Simulation summary

We ran HSE on NbSn5 (Pmma) and found that its mean density of states in a window of roughly ±0.4 eV centred on EF is 0.375 states/eV per atom.
We ran GGA-PBEsol on Hg substituting for Cu in LuCu2O4 (I41/a) (1 in 8) and found that its mean density of states in a window of roughly ±0.4 eV centred on EF is 0.377 states/eV per atom, its spin polarisation near the Fermi level is 20.20 %, its net spin magnetic moment per cell is 2.545 μ_B and its maximum local spin moment is 0.303 μ_B.
We ran GGA-PBEsol on Cu substituting for Pd (Cu_Pd) (4-fold site) in ZnPd3Sr2Si4 (C222) (substitution level 1/9) and found that its mean density of states in a window of roughly ±0.4 eV centred on EF is 0.394 states/eV per atom.
When Ag5Pt6 (C2/m) is calculated with r2SCAN+SOC, the mean density of states in a window of roughly ±0.4 eV centred on EF is 0.605 states/eV per atom.
When IrZr3 (I-42m) is calculated with HISS, the mean density of states in a window of roughly ±0.4 eV centred on EF is 0.829 states/eV per atom.
When Bi substituting for Mo (Bi_Mo) (site 2 of 6) in Mo6Nb2CN7 (P3m1) (4.17% Bi-doped) is calculated with HSE (remark: doubtful: the cells may differ in a second way, such as a distortion that only some of them made, so their differences needn't come from the stated change), the mean density of states in a window of roughly ±0.4 eV centred on EF is 0.218 states/eV per atom.
When Ga substituting for As (Ga_As) (4-fold site) in Co6BaAs4 (I4/mmm) (substitution level 1/16) is calculated with r²SCAN, the mean density of states in a window of roughly ±0.4 eV centred on EF is 0.650 states/eV per atom.
When a neutral Ga vacancy (site 3 of 3) in Mg6Ga5Al (Immm) (36-atom cell) is calculated with GGA-PBEsol, the mean density of states in a window of roughly ±0.4 eV centred on EF is 0.379 states/eV per atom.
We ran r2SCAN+rVV10 on Ta substituting for W in RbWCl6 (R-3m) (1 in 4) (remark: doubtful: the cells may be in different spin or electronic states, so their differences needn't come from the stated change) and found that its mean density of states in a window of roughly ±0.4 eV centred on EF is 0.703 states/eV per atom.
We ran r²SCAN on Sb substituting for Ta in TaSi2 (P3212) (1 in 9) and found that its mean density of states in a window of roughly ±0.4 eV centred on EF is 0.290 states/eV per atom.
When a neutral C interstitial in VMo2 (I4/mmm) (27-atom cell) is calculated with r2SCAN+SOC, the mean density of states in a window of roughly ±0.4 eV centred on EF is 0.527 states/eV per atom.
We ran HSEsol on P substituting for Si (next to 1 Si and 3 Sn) in Si2GeSn (R-3m) (1 in 16) and found that its mean density of states in a window of roughly ±0.4 eV centred on EF is 0.156 states/eV per atom.
When N substituting for O (N_O) in Sn3Lu5O (Fmmm) (substitution level 1/4) is calculated with HSE, the mean density of states in a window of roughly ±0.4 eV centred on EF is 0.433 states/eV per atom.
We ran r²SCAN on a neutral Al vacancy (site 2 of 2) in TiAl2 (P63/mmc) (36-atom cell) and found that its mean density of states in a window of roughly ±0.4 eV centred on EF is 0.589 states/eV per atom.
We ran GGA-PBEsol on MoW2Pt12 (I4/m) and found that its mean density of states in a window of roughly ±0.4 eV centred on EF is 0.839 states/eV per atom and its mixing enthalpy with respect to I4/m MoPt4 and I4/m WPt4 is -0.244 meV atom⁻¹.
When N substituting for O (N_O) in anti-CdI2-type Ti2O (substitution level 1/9) is calculated with HSE, the mean density of states in a window of roughly ±0.4 eV centred on EF is 0.237 states/eV per atom.
When AlZn2AgAu4 (R-3m) is calculated with GGA-PBEsol, the mean density of states in a window of roughly ±0.4 eV centred on EF is 0.267 states/eV per atom.
When Al3ZnCu4 (Pmma) is calculated with r²SCAN, the mean density of states in a window of roughly ±0.4 eV centred on EF is 0.189 states/eV per atom.
When PtFe5 (P-1) is calculated with HSE12s (remark: doubtful: the cell isn't fully relaxed), the mean density of states in a window of roughly ±0.4 eV centred on EF is 0.299 states/eV per atom, the spin polarisation near the Fermi level is -21.67 % and the maximum local spin moment is 3.431 μ_B.
We ran GGA-PBEsol on AuMg2Ba (R3m) and found that its mean density of states in a window of roughly ±0.4 eV centred on EF is 0.711 states/eV per atom.
When Pd6Cu5Ge (Cmmm) is calculated with r²SCAN, the mean density of states in a window of roughly ±0.4 eV centred on EF is 0.267 states/eV per atom.
When neutral Ti on the Rh site (Ti_Rh) in Co2RhTi (P4/mmm) (32-atom supercell) is calculated with OFR2, the mean density of states in a window of roughly ±0.4 eV centred on EF is 1.196 states/eV per atom.
When HfCu2Mg2SiO8 (C2/m) is calculated with SOGGA, the mean density of states in a window of roughly ±0.4 eV centred on EF is 0.456 states/eV per atom, the spin polarisation near the Fermi level is -67.23 % and the maximum local spin moment is 0.589 μ_B.
We ran GGA-PBEsol on Pd substituting for Pt (Pd_Pt) in PtCoBa2O6 (I4/mmm) (substitution level 1/4) (remark: not the ground state) and found that its mean density of states in a window of roughly ±0.4 eV centred on EF is 0.640 states/eV per atom, its spin polarisation near the Fermi level is -60.07 %, its net spin magnetic moment per cell is 19.35 μ_B and its maximum local spin moment is 2.780 μ_B.